Task: estimate the r2SCAN meta-GGA result for MgSnO3 (R-3) (R-3 order with 38% unlike pairs) (remark: doubtful: it includes the strain energy of another functional's geometry).
Answer: E_rel (reference: R-3 ordering, 25% unlike pairs) 63.21 meV/atom